DFT results

At the DFT (r2SCAN) level, CrTeSe (P21/m, monoclinic) shows a mean atomic spin moment of chromium including its induced spin density of 2.52 μ_B.
According to r2SCAN+rVV10, CrSiSe3 (R-3) has a mean atomic spin moment of chromium including its induced spin density of 3 μ_B.
According to DFT (r2SCAN), YbCo6Ge6 (P6/mmm) (remark: With all its spins parallel, the crystal lies 7.1 meV per spin above this order in r2SCAN, which is far less than in the model. So its spins don't follow the model, and none of these values can be relied on) has a mean atomic spin moment of cobalt including its induced spin density of 0.90 μ_B.
At the r2SCAN+rVV10 level, C22H18CuEr2N2O18 (P-1, triclinic) shows a mean atomic spin moment of copper including its induced spin density of 1 μ_B.
At the r2SCAN+U+rVV10 level, InCrSbF6 (P1, triclinic) shows a mean atomic spin moment of chromium including its induced spin density of 4 μ_B.
According to r2SCAN+U, melilite-type Ca2CoSi2O7 has a mean atomic spin moment of cobalt including its induced spin density of 3 μ_B.
At the DFT (r2SCAN) level, CaIrTeO6 (P-31c, trigonal) shows a mean atomic spin moment of iridium including its induced spin density of 1 μ_B.
According to DFT (r2SCAN), GaCrS3 (Pnma, orthorhombic) has a mean atomic spin moment of chromium including its induced spin density of 3 μ_B.
At the r2SCAN+U level, AgFeO2 (C2/c, monoclinic) shows a mean atomic spin moment of iron including its induced spin density of 5 μ_B.
According to DFT (r2SCAN), Y2MgC (P63/mmc, hexagonal) has a mean atomic spin moment of yttrium including its induced spin density of 0.26 μ_B.
At the DFT (r2SCAN) level, V2CrGa (P42/mmc) (remark: With all its spins parallel, the crystal lies 84 meV per spin above this order in r2SCAN, which is far less than in the model. So its spins don't follow the model, and none of these values can be relied on) shows a mean atomic spin moment of vanadium including its induced spin density of 1.39 μ_B and a mean atomic spin moment of chromium including its induced spin density of 2.79 μ_B.
According to DFT (r2SCAN), Ca2NiRhO6 (C2/m, monoclinic) has a mean atomic spin moment of nickel including its induced spin density of 1.71 μ_B and a mean atomic spin moment of rhodium including its induced spin density of 2.56 μ_B.
According to DFT (r2SCAN), La2FeSi (R3m, rhombohedral) has a mean atomic spin moment of iron including its induced spin density of 1.72 μ_B.
According to DFT (r2SCAN), MnZnB (Cmcm) (remark: With all its spins parallel, the crystal lies 111 meV per spin above this order in r2SCAN, which is far less than in the model. So its spins don't follow the model, and none of these values can be relied on) has a mean atomic spin moment of manganese including its induced spin density of 2.95 μ_B.
According to r2SCAN+U+rVV10, CsCdVBr6 (C2, monoclinic) has a mean atomic spin moment of vanadium including its induced spin density of 2 μ_B.
According to DFT (r2SCAN), YMnRuP2 (I-4m2, tetragonal) has a mean atomic spin moment of manganese including its induced spin density of 3.44 μ_B.
According to DFT (r2SCAN), CsLiRu2O8 (C2/m, monoclinic) has a mean atomic spin moment of ruthenium including its induced spin density of 1 μ_B.
According to r2SCAN+U, MoSi2O6 (C2/c, monoclinic) has a mean atomic spin moment of molybdenum including its induced spin density of 2 μ_B.
At the DFT (r2SCAN) level, BaRu2O6 (Pbam, orthorhombic) shows a mean atomic spin moment of ruthenium including its induced spin density of 2.24 μ_B.
According to r2SCAN+U, CrHfTiO6 (P42nm, tetragonal) has a mean atomic spin moment of chromium including its induced spin density of 2 μ_B.
According to DFT (r2SCAN), BaVSeS2 (Amm2) has a mean atomic spin moment of vanadium including its induced spin density of 1.02 μ_B.
At the r2SCAN+U+rVV10 level, ZnMn2Cl6 (C2/c, monoclinic) shows a mean atomic spin moment of manganese including its induced spin density of 5 μ_B.
According to r2SCAN+U, MnV4O12 (C2) has a mean atomic spin moment of manganese including its induced spin density of 3 μ_B.
According to r2SCAN+U+rVV10, RbTlNiBr4 (P21/m, monoclinic) has a mean atomic spin moment of nickel including its induced spin density of 2 μ_B.
According to DFT (r2SCAN), Rh2Pt3 (I4/mmm, tetragonal) has a mean atomic spin moment of rhodium including its induced spin density of 1.2 μ_B.
According to r2SCAN+U, WP4O12 (C2/c, monoclinic) has a mean atomic spin moment of tungsten including its induced spin density of 2 μ_B.
At the r2SCAN+rVV10 level, BaGdAuSe2S (Cmcm, orthorhombic) shows a mean atomic spin moment of gadolinium including its induced spin density of 7 μ_B.
According to r2SCAN+U+rVV10, Rb3Mn2Cl7 (I4/mmm, tetragonal) has a mean atomic spin moment of manganese including its induced spin density of 5 μ_B.
According to DFT (r2SCAN), La2AgPtO6 (C2/m, monoclinic) has a mean atomic spin moment of silver including its induced spin density of 1 μ_B.
According to DFT (r2SCAN), Sr2InRuO6 (C2/m) has a mean atomic spin moment of ruthenium including its induced spin density of 3 μ_B.
At the r2SCAN+U level, mangangordonite (MnAl2(PO4)2(OH)2·8H2O) shows a mean atomic spin moment of manganese including its induced spin density of 5 μ_B.
According to DFT (r2SCAN), VIr2Zn2 (Cmmm, orthorhombic) has a mean atomic spin moment of vanadium including its induced spin density of 0.62 μ_B.